- Ba3Mn2O8 in R-3m, (0001) surface: the study of adsorption in HSE06+D4 (starting from r2SCAN's structures) H adsorption energy (HSE06+D4) -0.62 eV
- (10-14)-oriented LaHfN<sub>2</sub> surface in R-3m: the study of adsorption in HSE06+D4 (starting from r2SCAN's structures) H adsorption energy (HSE06+D4) -0.36 eV, S adsorption energy (HSE06+D4) -1.58 eV, HSE06-D4 adsorption energy of H relative to that of S 1.21 eV
- (110)-oriented Cu<sub>2</sub>CdSiS<sub>4</sub> surface in I-42m, slab: large: the study of adsorption in HSE06+D4 (starting from r2SCAN's structures) (remark: at this coverage) H adsorption energy (HSE06+D4) 0.58 eV
- Hf16C5N3 in R-3m, (10-14) surface: the study of adsorption in HSE06+D4 (starting from r2SCAN's structures) (remark: on one of two sides that nearly tie) H adsorption energy (HSE06+D4) -0.98 eV, N adsorption energy (HSE06+D4) -4.05 eV, HSE06-D4 adsorption energy of H relative to that of N 3.07 eV
- (100)-oriented ZnBeO<sub>2</sub> surface in Pna2<sub>1</sub>: the study of adsorption in HSE06+D4 (starting from r2SCAN's structures) H adsorption energy (HSE06+D4) 0.541 eV
- (110)-oriented Zr<sub>4</sub>Os<sub>2</sub>N surface in Fd-3m: the study of adsorption in HSE06+D4 (starting from r2SCAN's structures) (remark: on one of two sides that nearly tie) H adsorption energy (HSE06+D4) -1.22 eV
- (102)-oriented ZnSiAsP surface in I2<sub>1</sub>2<sub>1</sub>2<sub>1</sub>: the study of adsorption in HSE06+D4 (starting from r2SCAN+rVV10's structures) H adsorption energy (HSE06+D4) -0.47 eV
- (102)-oriented Ga<sub>2</sub>SiS surface in I-42d, slab: large: the study of adsorption in HSE06+D4 (starting from r2SCAN's structures) H adsorption energy (HSE06+D4) -0.26 eV
- (11-21)-oriented HfNiGa surface in P-62m: the study of adsorption in HSE06+D4 (starting from r2SCAN's structures) H adsorption energy (HSE06+D4) -1.29 eV
- (51-1)-oriented Pd<sub>8</sub>Al<sub>2</sub>Sb surface in C2/m: the study of adsorption in HSE06+D4 (starting from r2SCAN's structures) H adsorption energy (HSE06+D4) -0.63 eV, S adsorption energy (HSE06+D4) -1.39 eV, HSE06-D4 adsorption energy of H relative to that of S 0.76 eV
- ZrNbW in Imma, (011) surface: the study of adsorption in HSE06+D4 (starting from r2SCAN's structures) H adsorption energy (HSE06+D4) -1.35 eV
- Ta3GaC2 in P63/mmc, (0001) surface: the study of adsorption in HSE06+D4 (starting from r2SCAN's structures) H adsorption energy (HSE06+D4) -1.59 eV, N adsorption energy (HSE06+D4) -2.39 eV, HSE06-D4 adsorption energy of H relative to that of N 0.793 eV
- (001)-oriented BaAg<sub>2</sub>GeS<sub>4</sub> surface in I-42m: the study of adsorption in HSE06+D4 (starting from r2SCAN+rVV10's structures) H adsorption energy (HSE06+D4) 1.12 eV
- (001)-oriented NbRu<sub>6</sub>Al<sub>5</sub> surface in Immm: the study of adsorption in HSE06+D4 (starting from r2SCAN's structures) H adsorption energy (HSE06+D4) -1.01 eV, HSE06-D4 adsorption energy of CO -2.44 eV, HSE06-D4 adsorption energy of H relative to that of CO 1.42 eV
- Ta3SiC in Cmcm, (130) surface: the study of adsorption in HSE06+D4 (starting from r2SCAN's structures) H adsorption energy (HSE06+D4) -0.96 eV
- SrNb2O4 in Pbcm, (010) surface: the study of adsorption in HSE06+D4 (starting from r2SCAN's structures) (remark: at this coverage) H adsorption energy (HSE06+D4) 0.29 eV
- (001)-oriented monoclinic RbTaO<sub>3</sub> surface: the study of adsorption in HSE06+D4 (starting from r2SCAN's structures) (remark: at this coverage) H adsorption energy (HSE06+D4) 1.13 eV
- La2Pd5Au12 in R-3m, (01-12) surface: the study of adsorption in HSE06+D4 (starting from r2SCAN's structures) H adsorption energy (HSE06+D4) -0.453 eV
- (0001)-oriented DyAl<sub>2</sub>Si<sub>2</sub> surface in P-3m1: the study of adsorption in HSE06+D4 (starting from r2SCAN's structures) H adsorption energy (HSE06+D4) -0.291 eV
- (211)-oriented Hf<sub>2</sub>ZrGe<sub>2</sub> surface in P4/mbm: the study of adsorption in HSE06+D4 (starting from r2SCAN's structures) H adsorption energy (HSE06+D4) -1.46 eV, HSE06-D4 adsorption energy of OH -2.51 eV, HSE06-D4 adsorption energy of H relative to that of OH 1.05 eV
- (110)-oriented LiPdIn<sub>2</sub> surface in Fm-3m: the study of adsorption in HSE06+D4 (starting from r2SCAN's structures) H adsorption energy (HSE06+D4) 0.01 eV, S adsorption energy (HSE06+D4) -1.91 eV, HSE06-D4 adsorption energy of H relative to that of S 1.92 eV
- (010)-oriented LaP<sub>2</sub> surface in Cc: the study of adsorption in HSE06+D4 (starting from r2SCAN's structures) (remark: at this coverage) H adsorption energy (HSE06+D4) -0.20 eV
- In2GeTe in I-42d, (110) surface: the study of adsorption in HSE06+D4 (starting from r2SCAN's structures) H adsorption energy (HSE06+D4) 0.18 eV
- (110)-oriented AgInTe<sub>2</sub> surface in I-42d, slab: large: the study of adsorption in HSE06+D4 (starting from r2SCAN's structures) (remark: at this coverage) H adsorption energy (HSE06+D4) 1.00 eV
- (011)-oriented Ti<sub>4</sub>V<sub>3</sub>Mn<sub>5</sub> surface in Amm2: the study of adsorption in HSE06+D4 (starting from r2SCAN's structures) (remark: on one of two sides that nearly tie) H adsorption energy (HSE06+D4) -1.08 eV
- (150)-oriented LaYPd<sub>4</sub> surface in Cmcm: the study of adsorption in HSE06+D4 (starting from r2SCAN's structures) H adsorption energy (HSE06+D4) -1.06 eV, HSE06-D4 adsorption energy of CO -1.74 eV, HSE06-D4 adsorption energy of H relative to that of CO 0.68 eV
- (111)-oriented ScGe<sub>2</sub> surface in Cmcm: the study of adsorption in HSE06+D4 (starting from r2SCAN's structures) H adsorption energy (HSE06+D4) -0.01 eV, S adsorption energy (HSE06+D4) -1.68 eV, HSE06-D4 adsorption energy of H relative to that of S 1.68 eV
- (100)-oriented rock-salt SrTe surface: the study of adsorption in HSE06+D4 (starting from r2SCAN's structures) H adsorption energy (HSE06+D4) 1.72 eV
- (010)-oriented NbSeBr<sub>3</sub> surface in P2/c: the study of adsorption in HSE06+D4 (starting from r2SCAN+rVV10's structures) H adsorption energy (HSE06+D4) 1.18 eV
- Ir3Si5 in P21/c, (10-1) surface: the study of adsorption in HSE06+D4 (starting from r2SCAN's structures) H adsorption energy (HSE06+D4) -0.78 eV
- Ba2ZnO3 in C2/c, (10-1) surface: the study of adsorption in HSE06+D4 (starting from r2SCAN's structures) (remark: at this coverage) H adsorption energy (HSE06+D4) 0.334 eV
- (111)-oriented Li<sub>2</sub>NiGa surface in F-43m: the study of adsorption in HSE06+D4 (starting from r2SCAN's structures) H adsorption energy (HSE06+D4) -0.66 eV, S adsorption energy (HSE06+D4) -2.27 eV, HSE06-D4 adsorption energy of H relative to that of S 1.61 eV